Formula & Space group & Method & Remark & Net magnetic moment [μB/atom] \\
\hline
BeAl2O4 & P-3m1 & PBE0 & - & 0.00 \\
BN₃U₄ & R3̄m, No. 166 & r2SCAN & - & 0.00 \\
F₄MoO₆V₂ & Cmc2₁, No. 36 & r2SCAN+rVV10 & - & 0.00 \\
spinel magnesium orthosilicate & - & PBE & - & 0.00 \\
NaLu2AuO4 & P-3m1 & r2SCAN & - & 0.00 \\
Bi₂Mn₂Sn & Ibam, No. 72 & r2SCAN & - & 1.49 \\
Lu(OH)₃ (lutetium hydroxide) & Cc, No. 9 & r2SCAN & - & 0.00 \\
CsFO₂Sn & P4/mmm, No. 123 & r2SCAN & - & 0.00 \\
O₅TaU & P222₁, No. 17 & r2SCAN+rVV10 & - & 0.00 \\
Cs2PdCl6 & Fm-3m & r2SCAN+rVV10 & - & 0.00 \\
AlP (aluminum phosphide) & Pm3̄n, No. 223 & r2SCAN & - & 0.00 \\
Fe₄MnSi₂V & I4₁/amd, No. 141 & PBE & - & 0.49 \\
AgAlS₂ (silver aluminum sulfide) & Cmmm, No. 65 & HSE06 & - & 0.00 \\
NdCuSe2 & P21/c & PBE & 4f moments left out & 0.00 \\
P₂S₈Sr₃ & P3̄, No. 147 & r2SCAN & - & 0.00 \\
AgBa₂IO₆ & I4/m, No. 87 & r2SCAN+rVV10 & - & 0.00 \\
HfTaV4 & F-43m & PBE & - & 0.00 \\
BrF₅RbRu & P2₁/m, No. 11 & r2SCAN & - & 0.00 \\
HoRu₂Si₂ & I4/mmm, No. 139 & r2SCAN & 4f moments left out & 0.00 \\
Ca₂IP & R3̄m, No. 166 & PBE & - & 0.00 \\
YTe3 & P21/m & PBE & - & 0.00 \\
MnO₃Tl₂ & P1, No. 1 & r2SCAN+U & - & 0.00 \\
BHf₃Sb₃Zr₂ & P6₃/mcm, No. 193 & r2SCAN+rVV10 & - & 0.00 \\
MgSiF₆ (magnesium hexafluorosilicate) & R3̄, No. 148 & HSE06 & - & 0.00 \\